Calculated properties

compound  symmetry  theory  remark  energy relative to the composition-weighted average of Ta$_3$WC$_4$ and Hf$_3$WC$_4$ in their R$\bar{3}$m forms [meV per atom]
monoclinic C8 Hf3 Ta3 W2  P2/m  LDA  doubtful: it includes the strain energy of another functional's geometry  -12.34
monoclinic C4 Hf1 Ta2 W1  P2/m  MACE-MPA-0 (machine-learned potential)  doubtful: the cell and its end members may not have kept one structure  -35.06